At the r2SCAN-L level, As substituting for Sn in CaYSn2 (P4/mmm) (1 in 16) shows a density of states within about 0.4 eV of the Fermi energy of 0.593 states/eV per atom. At the DFT-r2SCAN level, a Sb atom occupying a Sn lattice site in GeSi$_{3}$C$_{3}$Sn (Pm) (on 1 of 4 sublattice sites) shows a density of states within about 0.4 eV of the Fermi energy of 0.078 states/eV per atom. According to DFT-PBEsol, a Fe atom occupying an Al lattice site (site 4 of 4) in In$_{2}$Al$_{4}$N$_{3}$P$_{3}$ (P3m1) (on 1 of 12 sublattice sites) (remark: doubtful) has a substitutional energy of 1.7 eV. At the DFT (LDA) level, TaNbS$_{4}$ (C2/m) (remark: doubtful: it includes the strain energy of another functional's geometry) shows a mixing energy relative to TaS$_{2}$ and NbS$_{2}$ in the P63/mmc structure of -0.334 meV per atom.